Computed values

Y2Mg3SiGe (P-1, No. 2) / HSE06 (remark: doubtful: it includes the strain energy of another functional's geometry) / ΔE_mix vs. C2/m Y2Mg3Si2 and C2/m Y2Mg3Ge2 2.618 meV/atom